Computed values

When one CH4 molecule in amorphous SiOCN with 11% H (modelled as Si40O40N18C10H14) (at one cell's bottleneck, in a ring of 8 Si, 1 C, 2 N and 5 O atoms, centred 2.04 Å from the nearest atom of the undisturbed glass, closest contact H to H 1.89 Å, at the transition state) is calculated with r²SCAN+rVV10 (remark: the glass is a bond-switching model), the Bader charge of the molecule is 0.00 e, the longest bond length in the molecule is 1.091 Å, the largest displacement of an atom of the glass is 0.26 Å and the strain energy of the glass is 0.17 eV. We ran HSE06 on r²SCAN geometries on an O atom (bonded to 1 In and 2 Ga; 2.41 Å from the defect) at interstitial H (charge -1; as H on metal; nearest metals In at 1.7 Å, In at 2.1 Å, Zn at 2.9 Å, Ga at 3.0 Å and In at 3.1 Å) in amorphous In-Ga-Zn-O (In:Ga:Zn = 4:2:3) (remark: such values missed their lab check; a learned potential made the glass; usually not the lowest form at this charge) and found that its quadrupole coupling C_Q of ¹⁷O is 4.46 MHz. We ran HSE06-D3//r²SCAN+rVV10 on Ga(NMe2)3 adsorbed on bare β-Ga2O3(010) (coverage 0.73 per nm², reacted: split into GaC4H12N2 (on Ga and O) and C2H6N (on Ga), 1 Ga-N bond opened) (remark: not checked against measurements; counts from the monomer, though the vapour can be largely dimers; the surface is metastable, as it has a lower form; other products may be lower) and found that its reactive adsorption energy from the gas (negative if exothermic) is -5.07 eV. We ran scalar-relativistic ωB97M-V on the Y + Y system (two neutral atoms in free space) (lowest electronic state found, relative to the separate atoms) (remark: not checked against measurements) and found that its interaction energy (0.7 Å apart) is 757.0 eV, its interaction energy (0.8 Å apart) is 480.6 eV, its interaction energy (0.9 Å apart) is 312.7 eV, its interaction energy (1 Å apart) is 205.9 eV, its interaction energy (1.1 Å apart) is 137.3 eV and its interaction energy (1.2 Å apart) is 91.66 eV. When Mo-doped β-Ga2O3 (C2/m, 1.67% of Ga sites substituted, 6.3×10²⁰ cm⁻³) (periodic array of neutral dopants, site beside 6 O, at the undoped r2SCAN lattice, no spin-orbit coupling) is calculated with r²SCAN (remark: not checked against measurements), the computed mean energy of the second-lowest majority-spin Mo d level in the gap (above the valence band edge) is 2.64 eV, the computed bottom of the second-lowest majority-spin Mo d level in the gap (above the valence band edge) is 2.60 eV, the computed top of the second-lowest majority-spin Mo d level in the gap (above the valence band edge) is 2.68 eV, the filling of the second-lowest majority-spin Mo d level in the gap is 100 % and the share on Mo of the second-lowest majority-spin Mo d level in the gap is 79 %. We ran r²SCAN-D4/SMD//B3LYP-D4 with no outer waters on the reaction [Co(NH3)(H2O)5]³⁺ + NH3 ⇌ [Co(NH3)2(H2O)4]³⁺ + H2O in aqueous solution (remark: the same calculation in ωB97M-V/SMD missed its lab check; the method's mean absolute error on like measurements is 8.8 log units) and found that its log10 of the binding constant at 25 °C is 11.3. We ran PBEsol on rescaled r²SCAN geometries on cleavage through a sheet of W on Al sites in the (111) plane of Al (Fm-3m) (3.63 W per nm² or 1 per 4 primitive cells of the plane, neutral cell, cut between atomic planes 2.30 Å apart) (remark: the same calculation in r2SCAN missed its lab check) and found that its change in the relaxed work of separation per W atom (its segregation energy from the crystal to the new surface, negative if it embrittles) is 0.67 eV and its relative change in the relaxed work of separation (from the pure crystal's) is 19.8 %. We ran r²SCAN+rVV10//rev-vdW-DF2 on the Ti(NH2)I2 + H → Ti(NH2)I + HI reaction with all species adsorbed on N/Ti-terminated TiN(100) (remark: the same calculation in rev-vdW-DF2 missed its lab check; only an estimate, as no saddle converged; the top lies below the separated reactants or products) and found that its activation barrier from the separately adsorbed reactants is 2.02 eV. We ran a collision-limit estimate on ωB97M(2)//PBE0-D3(BJ) with Lindemann falloff on the gas-phase reaction SiH3Cl → SiH2Cl + H (remark: not checked against measurements) and found that its log10 of an upper bound on the rate constant in s⁻¹ (300 °C, in 100 Pa of N2) is -21.0. We ran r²SCAN+rVV10 on the reaction Mg(C5H5)2(g) → MgC5H5* + C5H5* (dissociative adsorption; MgC5H5 goes to the P atom and C5H5 to the In atom) at two bonded surface atoms (bare In and bare P) on clean (110) face of InP (1.47 nm² cell) (remark: not checked against measurements) and found that its adsorption energy before reaction (negative if bound) is -1.19 eV and its reaction energy (from the separated reactants to the product) is -0.90 eV. When the gas-phase reaction YCl2(NHMe) → YCl2 + NHMe is calculated with a collision-limit estimate on r²SCAN-D4//PBE0-D3(BJ) (remark: not checked against measurements), the log10 of an upper bound on the high-pressure rate constant in s⁻¹ (200 °C) is -22.5, the log10 of an upper bound on the high-pressure rate constant in s⁻¹ (300 °C) is -15.3 and the log10 of an upper bound on the high-pressure rate constant in s⁻¹ (400 °C) is -10.3. We ran LC-ωPBE-D3(BJ)/SMD//B3LYP-D4 on the wet-etch step in which HF2⁻(aq) breaks the Ge-Ge bond of Ge(GeH3)(SiH3)(OH)-GeH3 (cluster model of SiGe) (3 further explicit waters, etchant at 1 mol/L, an alternative to the lowest path found, direct path with no adduct) (remark: this method missed its lab check; rough, as a constrained structure stands in for a saddle; ωB97M-V's barriers for Ge and SiGe are far above those from measured etch rates) and found that its Gibbs energy barrier at 25 °C (largest rise from the reactants or any minimum reached first) is 155.4 kJ/mol. When gaseous Ti(allyl)Cl3 (name: (allyl)trichlorotitanium) is calculated with binary-encounter-Bethe (BEB) theory on Hartree-Fock orbitals with an ωB97M-V threshold (remark: not checked against measurements; Hartree-Fock's electronic state may differ from DFT's), the peak total electron-impact ionization cross section is 18.9 Å² and the electron energy at the peak of the ionization cross section is 74 eV. When a Cl atom (bonded to 3 Ru of the surface; one of 2 alike) of reacted Cl2 (split into 2 × Cl (on Ru)) on Ru(0001), with a quarter layer of O in hcp hollows (2×2) (coverage 0.99 per nm²) is calculated with r²SCAN ΔSCF on r²SCAN+rVV10 geometries (remark: not checked against measurements; other products may be lower), the core-level Cl 2p3/2 binding-energy shift (relative to Cl bonded to Cl in gaseous Cl2, after adding the adsorbate-free surface's work function) is -4.21 eV, the initial-state part of the Cl 2p3/2 shift (relative to Cl bonded to Cl in gaseous Cl2, after adding the adsorbate-free surface's work function) is -0.29 eV and the final-state (screening) part of the Cl 2p3/2 shift (relative to Cl bonded to Cl in gaseous Cl2, after adding the adsorbate-free surface's work function) is -3.92 eV. When the reaction Si-H* + CoCp2 → Si-Co(C5H5)* + CpH (ligand exchange on a hydrogen-ended surface) on Si(100)-(2×1), with one H on each dimer atom (1.18 nm² cell) is calculated with r²SCAN+rVV10 (remark: not checked against measurements), the adsorption energy before reaction (negative if bound) is -0.53 eV, the reaction energy (from the separated reactants to the separated products, at the best site found) is 0.48 eV and the reaction energy (from the separated reactants to the adsorbed products, before desorption) is 0.20 eV. We ran r²SCAN on Pca2₁ HfO2 with 12.5% Gd on cation sites, compensated by vacancies on 3.12% of O sites ((111) film at -2% biaxial strain, one quasi-random Hf28Gd4O62 cell) (remark: not checked against measurements; 4f levels left out) and found that its computed band gap (counting any defect levels) is 4.33 eV. When AuAl (P2_1/m, no. 11) (stoichiometric crystal, cell with β = 92°) is calculated with RPBE + transition-state theory with r²SCAN vibrations (remark: the same calculation in r2SCAN missed its lab check on diffusion in compounds; a lower path may exist), the Arrhenius activation energy at 300 °C of the net-transport (not tracer) diffusivity of Al (across (100)) is 1.49 eV, the log10 of the net-transport (not tracer) diffusivity of Al in cm²/s at 100 °C (across (100)) is -20.5, the log10 of the net-transport (not tracer) diffusivity of Al in cm²/s at 300 °C (across (100)) is -13.5 and the log10 of the net-transport (not tracer) diffusivity of Al in cm²/s at 400 °C (across (100)) is -11.6. We ran harmonic transition-state theory on r²SCAN+rVV10//rev-vdW-DF2 on WHCl5(a) → WCl5(a) + H(a) on the W(110) facet (remark: the same calculation in rev-vdW-DF2 missed its lab check on barriers; a pose with a barely broken bond is lower; the saddle is mainly another motion than the bond's breaking) and found that its log10 of the forward rate constant in s⁻¹ (200 °C) is 11.7, its log10 of the forward rate constant in s⁻¹ (300 °C) is 11.9 and its log10 of the forward rate constant in s⁻¹ (400 °C) is 12.1. We ran r²SCAN with semicore states on an In atom (bonded to 6 O at 2.09 to 2.42 Å) in amorphous In-Ga-Zn-O (In:Ga:Zn = 10:1:1) (defect-free, quenched sample 1) (remark: such values missed their lab check, which had only other elements; a learned potential made the glass) and found that its quadrupole coupling C_Q of ¹¹⁵In is 117 MHz. When rutile TiO2 with 2 Y_Ti and 1 V_O per 16-f.u. cell (lowest arrangement found, stress-free, space group P1, the ideal rutile cell's axes a ≤ b, single domain at 0 K and fixed strain) is calculated with r²SCAN+rVV10 with PBEsol's Born charges and ε∞ (remark: this method missed its lab check; the rutile cell is partly reconstructed; the rutile cell can't hold a distortion that may lower it; the cell is polar, so this may be a frozen ferroelectric's response; undoped rutile TiO2 comes out much too soft), the mean static permittivity is 84.8, the static permittivity along a is 66.4, the static permittivity along b is 63.6 and the static permittivity along c is 124. When an O atom (bonded to 2 In, 1 Ga and 1 Zn; 2.91 Å from the defect) at interstitial H (charge -1; as H on metal; nearest metals Zn at 1.7 Å, Zn at 1.8 Å, In at 2.1 Å, In at 3.1 Å and In at 3.3 Å) in amorphous In-Ga-Zn-O (In:Ga:Zn = 2:1:1) is calculated with LAK on r²SCAN geometries (remark: such values missed their lab check; a learned potential made the glass; usually not the lowest form at this charge), the quadrupole coupling C_Q of ¹⁷O is 2.18 MHz. We ran HSE06 on H interstitial near the Si(001) interface with Si4O5N2 (0.9 Å into the Si from interface 1, bonded to 1 N at charge +1, bonded to 1 Si at charge -1) (remark: one site in one model; one charge is only metastable; a lower state of another sort isn't counted; its depth differs with its charge; this method missed its lab check; includes rebonding) and found that its mass-weighted displacement ΔQ between the charge states (+1/0) is 5.0 amu^½ Å. We ran B2GP-PLYP-D3(BJ)//ωB97X-D3(BJ) on GaCl(OH2) → Ga(OH2) + Cl (gas phase) (remark: not checked against measurements) and found that its bond dissociation energy at 0 K is 4.84 eV. We ran PBEsol ΔSCF on r²SCAN+rVV10 geometries on an O atom (in C7H7O; bonded to C, and to Si of the surface) of reacted benzaldehyde (turned into C7H7O (with H from the slab, on Si)) on H:Si0.5Ge0.5(100)-(2×1) with both atoms of every dimer singly H-terminated (coverage 0.82 per nm²) (remark: its lab check passed, but had no case like this; one random arrangement of the alloy; other products may be lower) and found that its core-level O 1s binding energy (from the vacuum level of the adsorbate-free surface, calibrated to one measured line) is 536.48 eV. When a Zn atom (bonded to 4 O; 3.81 Å from the defect) at interstitial H (charge +1; as a hydroxyl; nearest metals Ga at 2.5 Å, In at 2.7 Å, Zn at 3.0 Å, In at 3.2 Å and Ga at 3.6 Å) in InGaZnO4 quenched into the amorphous state at 270 K ps⁻¹ is calculated with HSE06 on r²SCAN geometries (remark: such values missed their lab check; a learned potential made the glass), the quadrupole coupling C_Q of ⁶⁷Zn is -24.1 MHz. When the gas-phase reaction In(OtBu)3 + NH3 → In(NH2)(OtBu)2 + tBuOH is calculated with PBE0-D3(BJ), the magnitude of the transition state's imaginary frequency is 1097 cm-1, the N-H distance in the transition state (breaking bond) is 1.335 Å, the In-O distance in the transition state (breaking bond) is 2.186 Å, the O-H distance in the transition state (forming bond) is 1.188 Å and the In-N distance in the transition state (forming bond) is 2.159 Å. We ran r²SCAN-D4//ωB97X-D3(BJ) on dissociative attachment (e + GeI → Ge + I⁻, gas phase) (remark: not checked against measurements; an atom's spin-orbit lowering may be too small) and found that its thermochemical threshold energy at 0 K is 0.02 eV. When a shorted metal-ferroelectric-metal structure of Pca2_1 Hf0.5Zr0.5O2(001) with Ta-terminated TaN(111) as top and bottom electrodes (6 cation planes thick, ordered alloy, rock-salt TaN strained to fit the film, abrupt single-domain model, polarization counted from cubic fluorite, at the interface that the polarization points toward) is calculated with r²SCAN+rVV10 (remark: not checked against measurements; an electrode reconstructed), the distance from the film's outermost cations to the electrode's first plane is 2.54 Å, the buckling of the electrode's first plane is 0.40 Å, the Bader charge of the nearer half of the electrode is 1.36 e/nm², the mean Bader charge of the film's outermost O is -1.32 e and the greatest height of the film's O beyond its outermost cations is 1.00 Å. We ran HSE06 on r²SCAN+rVV10 geometries on a vacancy of O at the head-to-tail 90° domain wall on (101) in tetragonal PbTiO3 (charge +2, defect at (0.5, 0, 0.5) of the non-polar parent's cell, one defect per 89 Å² of wall) (remark: not checked against measurements; the periodic cell distorts the wall's potential step; uncorrected for its images' field, which can attract the wall) and found that its binding energy to the wall (positive if they attract) is 0.323 eV and its size of its energy difference between the two domains is 0.008 eV. When the reaction SiCl4(g) → SiCl3* + Cl* (dissociative adsorption; SiCl3 goes to the C atom and Cl to the Si atom) at an atom of a step's edge and the lower terrace's nearest (bare Si and bare C) on otherwise H-covered 4H-SiC(000-1) with bilayer steps (2.62 nm² cell) is calculated with r²SCAN+rVV10, the Bader charge of the reacting C atom at the transition state is -2.79 e and the Bader charge of the reacting Cl atom at the transition state is -0.76 e. When 2H-phase WS2 (P63/mmc) with 6.25% substitution of As for S (dopant density 2.3×10²¹ cm⁻³) (bulk layered crystal, periodic array of neutral dopants, at the undoped r2SCAN+rVV10 lattice, no spin-orbit coupling) is calculated with HSE06 on r²SCAN+rVV10 geometries (remark: this method missed its lab check), the computed change in the band gap on doping (between the host-like band edges) is -0.250 eV. When gaseous WI5 (name: tungsten pentaiodide) is calculated with ωB97M-V//ωB97X-D3(BJ) (remark: not checked against measurements; unsure, as CCSD(T) disagrees), the vertical ionization energy is 8.11 eV.